Calculated properties

r2SCAN+rVV10 shifted to the HSE06 gap gives Sr₂AgBi (Fm3̄m) a direct contribution to the absorption coefficient at 589 nm of 34 per μm and a photovoltaic efficiency limit of a 0.5 μm film from direct optical transitions of 0.1 %.

r2SCAN+rVV10 shifted to the HSE06 gap gives RbAg3ZrSe4 (P-43m) a direct contribution to the absorption coefficient at 589 nm of 0.00 per μm and a photovoltaic efficiency limit of a 0.5 μm film from direct optical transitions of 4.3 %.